First-principles data

Q: What does r2SCAN + spin-orbit coupling give for Al3B2Ru4 (P4/mmm) (remark: The undoped crystal's own electrons and holes change the coefficient by 10 μV/K or more up to 10²¹ per cm³ at 300 K, up to 10²¹ at 600 K and up to 10²¹ at 900 K, and the second set's often at heavier doping and lower temperature too. Those values hang on the overlap, and on giving electrons and holes the same relaxation time. r2SCAN can close a real gap. HSE06 gives these bands no gap)?
A: The σ/τ (undoped, 300 K) is 210 ×10¹⁸ per Ω m s, the σ/τ (undoped, 600 K) is 210 ×10¹⁸ per Ω m s and the σ/τ (undoped, 900 K) is 210 ×10¹⁸ per Ω m s.

Task: estimate the HSE06 + spin-orbit coupling result for hole carriers in Ge3O12Sb4 (I-43d).
Answer: thermoelectric power (TEP) at 600 K with doping of 1e+18 per cubic centimetre 735 μV/K, thermoelectric power (TEP) at 600 K with doping of 1e+19 per cubic centimetre 536 μV/K, thermoelectric power (TEP) at 600 K with doping of 1e+20 per cubic centimetre 338 μV/K and thermoelectric power (TEP) at 600 K with doping of 1e+21 per cubic centimetre 138 μV/K